Calculated properties

Crystal, Space group, System, Functional, Calculated band gap [eV]
Li₂NiBr₅, "Cm, No. 8", +1.6% biaxial strain in the (010) plane, HSE12, 1.08
C₁₄H₄F₆N₄, "P-1, No. 2", -, PBEsol+D3, 1.85
Y₂CoPdC, "P4/mmm, No. 123", +1% biaxial strain in the (001) plane, DFT (PBEsol), 0.00
PbMoO₄, "I4₁/a, No. 88", at 16 GPa, DD-RSH-CAM, 3.13
TaCo₃, "R-3m, No. 166", -, N12, 0.00
NaGaO₂, "R-3m, No. 166", -, TASK, 3.66
CoNi₅Ti, "I4mm, No. 107", -, DFT (r2SCAN), 0.00
Lu2CCl2, R-3m, at 2 GPa, PBEsol+D3(BJ), 0.75
SrCaY4O8, Amm2, +1.2% biaxial strain in the (001) plane, hybrid DFT (HSE06), 4.71
YPtSiGe, Amm2, -, AM05, 0.00
C₉H₆FNO₃Te, "P-1, No. 2", -, rVV10, 0.80
CuNi₄Al₅, "P3m1, No. 156", at 2 GPa, DFT (PBEsol), 0.00